[DFT-r2SCAN] Sc-Pd-Au compound ScPd4Au [Cmmm]: electric field gradient V_zz at Au = -17.3 ×10²¹ V/m², Au-site field-gradient asymmetry parameter = 0.03
[DFT-r2SCAN] Y-Rh-Ir compound Y3Rh2Ir [P4/mmm]: electric field gradient V_zz at Ir = 1.67 ×10²¹ V/m², Ir-site field-gradient asymmetry parameter = 0.00, Ir quadrupolar coupling constant C_Q (absolute value) = 33.0 MHz, highest Ir NQR frequency = 16.5 MHz
[DFT-r2SCAN] scandium iridium germanide (ScIr4Ge2) [P4_2/mnm]: electric field gradient V_zz at Ir = -13.7 ×10²¹ V/m², Ir-site field-gradient asymmetry parameter = 0.43
[DFT-r2SCAN] V-Rh-Ir compound V3Rh2Ir [Cmmm]: electric field gradient V_zz at Ir = 8.60 ×10²¹ V/m², Ir-site field-gradient asymmetry parameter = 0.31, Ir quadrupolar coupling constant C_Q (absolute value) = 170 MHz, highest Ir NQR frequency = 86.1 MHz
[DFT-r2SCAN] Ca-Mg-Pt compound CaMg2Pt2 [I4/mmm]: electric field gradient V_zz at Pt = -17.6 ×10²¹ V/m², Pt-site field-gradient asymmetry parameter = 0.00
[DFT-r2SCAN] La-Ir-Ga compound La2IrGa2 [C2/m]: electric field gradient V_zz at Ir = 17.9 ×10²¹ V/m², Ir-site field-gradient asymmetry parameter = 0.73, Ir quadrupolar coupling constant C_Q (absolute value) = 352 MHz, highest Ir NQR frequency = 191 MHz
[DFT-r2SCAN] radium mercury fluoride (RaHg2F8) [I422]: electric field gradient V_zz at Hg = 23.5 ×10²¹ V/m², Hg-site field-gradient asymmetry parameter = 0.37, Hg quadrupolar coupling constant C_Q (absolute value) = 220 MHz, highest Hg NQR frequency = 113 MHz
[DFT-r2SCAN] Hf-Ir-Pt-Zn compound HfIrPtZn [I-4m2]: electric field gradient V_zz at Hf = -7.13 ×10²¹ V/m², Hf quadrupolar coupling constant C_Q (absolute value) = 581 MHz, highest Hf NQR frequency = 125 MHz, electric field gradient V_zz at Ir = 8.04 ×10²¹ V/m², Ir-site field-gradient asymmetry parameter = 0.00
[DFT-r2SCAN] HfPtAu [P4/nmm]: electric field gradient V_zz at Pt = -18.8 ×10²¹ V/m², Pt-site field-gradient asymmetry parameter = 0.00, electric field gradient V_zz at Au = -17.6 ×10²¹ V/m², Au-site field-gradient asymmetry parameter = 0.00, Au quadrupolar coupling constant C_Q (absolute value) = 233 MHz, highest Au NQR frequency = 116 MHz
[r2SCAN+rVV10] rubidium cerium gold selenide (RbCeAuSe3) [Cmcm]: electric field gradient V_zz at Au = -9.60 ×10²¹ V/m², Au-site field-gradient asymmetry parameter = 0.10
[DFT-r2SCAN] La-Au compound La2Au [Pnma]: electric field gradient V_zz at Au = -11.3 ×10²¹ V/m², Au-site field-gradient asymmetry parameter = 0.49, Au quadrupolar coupling constant C_Q (absolute value) = 150 MHz, highest Au NQR frequency = 77.7 MHz
[DFT-r2SCAN] Li2PaSnSe4 [P2/m]: electric field gradient V_zz at Sn = 2.57 ×10²¹ V/m², Sn-site field-gradient asymmetry parameter = 0.31
[r2SCAN+rVV10] mercury cadmium sulfide (HgCdS2) [I-42d]: electric field gradient V_zz at Hg = 0.23 ×10²¹ V/m², Hg-site field-gradient asymmetry parameter = 0.00, Hg quadrupolar coupling constant C_Q (absolute value) = 2.12 MHz, highest Hg NQR frequency = 1.06 MHz
[DFT-r2SCAN] Y-Ir compound Y3Ir [Pnma]: electric field gradient V_zz at Ir = 22.4 ×10²¹ V/m², Ir-site field-gradient asymmetry parameter = 0.42, Ir quadrupolar coupling constant C_Q (absolute value) = 443 MHz, highest Ir NQR frequency = 228 MHz
[DFT-r2SCAN] TiNi2Pt [Cmcm]: electric field gradient V_zz at Pt = 14.0 ×10²¹ V/m², Pt-site field-gradient asymmetry parameter = 0.28
[DFT-r2SCAN] Ca-Au-Sn compound CaAuSn2 [Cmcm]: electric field gradient V_zz at Au = 6.93 ×10²¹ V/m², Au-site field-gradient asymmetry parameter = 0.99
[DFT-r2SCAN] Pa-Co-Ir compound PaCo2Ir [P4/mmm]: electric field gradient V_zz at Ir = -21.0 ×10²¹ V/m², Ir-site field-gradient asymmetry parameter = 0.00
[DFT-r2SCAN] Pd-Pt-Cd compound Pd2PtCd [Cmmm]: electric field gradient V_zz at Pt = 6.19 ×10²¹ V/m², Pt-site field-gradient asymmetry parameter = 0.45
[DFT-r2SCAN] thulium platinum boride (TmPt2B) [P6_222]: electric field gradient V_zz at Pt = 17.3 ×10²¹ V/m², Pt-site field-gradient asymmetry parameter = 0.34, B-site field-gradient asymmetry parameter = 0.20
[DFT-r2SCAN] La2AuZn3 [Fmmm]: electric field gradient V_zz at Au = 41.1 ×10²¹ V/m², Au-site field-gradient asymmetry parameter = 0.12, Au quadrupolar coupling constant C_Q (absolute value) = 544 MHz, highest Au NQR frequency = 273 MHz
[DFT-r2SCAN] Ba3SrZn2 [P4/mmm]: electric field gradient V_zz at Sr = -1.87 ×10²¹ V/m², Sr quadrupolar coupling constant C_Q (absolute value) = 13.8 MHz, highest Sr NQR frequency = 2.30 MHz, electric field gradient V_zz at Zn = 0.81 ×10²¹ V/m², Zn quadrupolar coupling constant C_Q (absolute value) = 2.40 MHz, highest Zn NQR frequency = 0.720 MHz
[DFT-r2SCAN] Y-Pt-In compound Y2PtIn3 [Pmm2]: electric field gradient V_zz at Pt = 34.1 ×10²¹ V/m², Pt-site field-gradient asymmetry parameter = 0.29
[DFT-r2SCAN] Ti4AuSiN2 [P-6m2]: electric field gradient V_zz at Au = -31.3 ×10²¹ V/m², Au-site field-gradient asymmetry parameter = 0.00, Au quadrupolar coupling constant C_Q (absolute value) = 414 MHz, highest Au NQR frequency = 207 MHz
[DFT-r2SCAN] Zr4AuC2As [P-6m2]: electric field gradient V_zz at Au = -23.0 ×10²¹ V/m², Au-site field-gradient asymmetry parameter = 0.00, Au quadrupolar coupling constant C_Q (absolute value) = 304 MHz, highest Au NQR frequency = 152 MHz, electric field gradient V_zz at C = 0.01 ×10²¹ V/m²
[DFT-r2SCAN] barium palladium iridium oxide (Ba2PdIr3O12) [R-3m]: electric field gradient V_zz at Ir = -27.7 ×10²¹ V/m², Ir-site field-gradient asymmetry parameter = 0.61
[r2SCAN+rVV10] AuI7 [P-1]: electric field gradient V_zz at Au = 9.75 ×10²¹ V/m², Au-site field-gradient asymmetry parameter = 0.97, Au quadrupolar coupling constant C_Q (absolute value) = 129 MHz, highest Au NQR frequency = 73.9 MHz
[DFT-r2SCAN] platinum copper boride (Pt6Cu2B) [Fm-3m]: electric field gradient V_zz at Pt = -5.20 ×10²¹ V/m², Pt-site field-gradient asymmetry parameter = 0.00
[DFT-r2SCAN] Sr6Au(CN2)2N3 [P2_12_12]: electric field gradient V_zz at Au = -69.4 ×10²¹ V/m², Au-site field-gradient asymmetry parameter = 0.01, Au quadrupolar coupling constant C_Q (absolute value) = 918 MHz, highest Au NQR frequency = 459 MHz, electric field gradient V_zz at C = -4.43 ×10²¹ V/m²
[r2SCAN+rVV10] strontium neptunium telluride (Sr2NpTe4) [Pbam]: electric field gradient V_zz at Sr = 3.02 ×10²¹ V/m², Sr-site field-gradient asymmetry parameter = 0.78
[DFT-r2SCAN] Y-Rh-In compound Y4RhIn [C2/c]: electric field gradient V_zz at Rh = 10.4 ×10²¹ V/m², Rh-site field-gradient asymmetry parameter = 0.28, electric field gradient V_zz at In = 9.81 ×10²¹ V/m², In-site field-gradient asymmetry parameter = 0.77, In quadrupolar coupling constant C_Q (absolute value) = 183 MHz, highest In NQR frequency = 29.0 MHz
[DFT-r2SCAN] yttrium gold silicide (YAuSi) [P-6m2]: electric field gradient V_zz at Au = 26.6 ×10²¹ V/m², Au-site field-gradient asymmetry parameter = 0.00, Au quadrupolar coupling constant C_Q (absolute value) = 351 MHz, highest Au NQR frequency = 176 MHz
[DFT-r2SCAN] rhodium gold silicide (Rh2AuSi4) [R-3m]: electric field gradient V_zz at Au = -29.2 ×10²¹ V/m², Au-site field-gradient asymmetry parameter = 0.00, Au quadrupolar coupling constant C_Q (absolute value) = 386 MHz, highest Au NQR frequency = 193 MHz